Calculations on a surface Mo atom (bonded to H and 10 Mo, and to C of the adsorbate; 0.1 Å above the adsorbate-free surface's top heavy atom) beside intact adsorbed Ta(NtBu)(NEt2)3 on adsorbate-free Mo(110) (surface coverage 0.65 nm⁻²) with r2SCAN+rVV10 yield a bond length Mo-H of 2.09 Å, a shortest bond length Mo-Mo of 2.69 Å, a longest bond length Mo-Mo of 3.16 Å and a bond length Mo-C (to the adsorbate) of 2.58 Å.

Calculations on a freestanding (111)-oriented cubic fluorite CeO₂ (Fm-3m) film 6 cation layers thick (bare 1×2 supercell of 102 Å² with 1 Hf substituting for Ce, dopants in the surface cation layer) with one-shot HSE06 on r2SCAN+rVV10 orbitals and geometries (remark: the same calculation in r2SCAN+rVV10 missed its lab check) yield a segregation energy from the film's middle (negative if favorable) of 0.208 eV per Hf.

With GGA-PBEsol, we obtain for vacancy-mediated diffusion of substitutional Ti paired with a vacancy on the Ni sublattice along the Σ3 (111)[11̄0] symmetric tilt boundary of CsCl-type NiAl (remark: not checked against measurements; the defect's lowest form includes an antisite, and might come apart) a segregation energy from the same defect in bulk NiAl (negative if bound) of -1.13 eV.

Calculations on the reaction Zr-O + NH3 → Zr-NH2 + H-O of one molecule with one Zr-O bond in amorphous Zr₂Al₂O₇ network (one typical reaction site, bond length 2.17 Å, first shell of the attacked Zr: 7 O, of the leaving O: 1 Al and 2 Zr at 97° and 107° to the bond) with PBE0-D3(BJ) on r2SCAN+rVV10 geometries (remark: barely checked against measurements; a learned potential made the glass; other bonds change too; probably about 0.2 eV too low, to judge by coupled cluster on molecules; the search is unsure in glasses with a metal; the attacked bond doesn't fully break) yield a transition-state energy (relative to the free gas and the empty glass) of 3.35 eV.

With HSE06, we obtain for the Cl-O pair (Cl(O)–Oᵢ) in alpha-Al₂O₃ (R3̄c, rhombohedral) (charge 0, spin 1/2, about C1 symmetry, nucleus: O with 3 Al at 1.81 to 1.98 Å and 1 O at 1.86 Å, part of the defect, 1.86 Å from the atom with the most spin) (remark: this charge is never the stable one) a net p spin on the atom (in its PAW sphere) of 0.406 electrons.

With GGA-PBEsol, we obtain for Ru randomly substituted for Ta in cubic Ta (Im3̄m, cubic) (concentration of 6.0 per 100 host sites) a density of states at the Fermi level of 1.1 states/(eV atom).

With harmonic transition-state theory on rev-vdW-DF2, we obtain for RhCl(CO)₂* + B* → Rh(CO)₂* + BCl* on Rh(100) (remark: this method missed its lab check on barriers) a log10 of the forward rate constant in s⁻¹ (200 °C, per site at unit coverages) of 5.2, a log10 of the forward rate constant in s⁻¹ (300 °C, per site at unit coverages) of 6.5, a log10 of the forward rate constant in s⁻¹ (400 °C, per site at unit coverages) of 7.4 and a log10 of the backward rate constant in s⁻¹ (300 °C, per site at unit coverages) of 8.0.

With HSE06, we obtain for interstitial O near the interface of orthorhombic Hf0.5Zr0.5O2(100) on amorphous SiO2 (0.4 Å into the orthorhombic Hf0.5Zr0.5O2 from interface 1, bonded to 1 Hf + 2 O at charge +2, bonded to 1 Hf + 1 Si + 1 Zr at charge -2) (remark: one site in one model; its depth differs with its charge; this method missed its lab check; includes rebonding) a vertical level above valence band of orthorhombic Hf0.5Zr0.5O2 (charge +2 to +1) of 5.51 eV, a relaxation energy after the vertical transition (charge +2 to +1) of 4.17 eV and a mass-weighted displacement ΔQ between the charge states (+2/+1) of 9.6 amu^½ Å.

Calculations on the N-S pair (N(C)–S(C)) in cubic diamond (C) (charge +2, spin 1/2, about C3v symmetry, nucleus: C with 4 C at 1.52 to 1.55 Å, 4.26 Å from the atom with the most spin, mean of 3 alike) with PBEsol on HSE06 geometries yield an isotropic ¹³C hyperfine coupling a of 15.1 MHz, an axial ¹³C hyperfine coupling b (A∥ = a + 2b) of 2.22 MHz and a net spin on the atom (in its Voronoi cell) of 0.020 electrons.

Calculations on the reaction Si(CH3)2(OCH(CH2N(CH3)2)(CH3))* → Si(CH3)(OCH(CH2N(CH3)2)(CH3))* + CH3* on Ni(111) with rev-vdW-DF2 (remark: this method missed its lab check) yield an activation barrier from the adsorbed reactant of 0.53 eV.

With RPBE//rev-vdW-DF2, we obtain for the reaction Al(N(CH3)2)2(MeCp)* → Al(N(CH3)2)(MeCp)* + N(CH3)2* on Al-terminated D023-ZrAl3(110) (remark: this method puts whole depositions too far uphill) a reaction energy (each species adsorbed separately) of -0.97 eV.

Calculations on a surface O atom (bonded to Hf, and to Si of the adsorbate; accepting an H bond from O; level with the adsorbate-free surface's top heavy atom) beside reacted SiMe2Cl2 (split into C2H6ClSi (on O) and Cl (on Hf)) on a-HfO₂ (6.7 OH/nm²) (surface coverage 0.84 nm⁻²) with HSE06 ΔSCF on r2SCAN+rVV10 geometries (remark: its lab check passed, but had no case like this; one small patch, and a learned potential made the glass; other products may be lower) yield a core-level O 1s binding energy (from the vacuum level of the adsorbate-free surface, calibrated to one measured line) of 535.53 eV and a core-level O 1s binding-energy shift (relative to the substrate's own line) of 1.18 eV.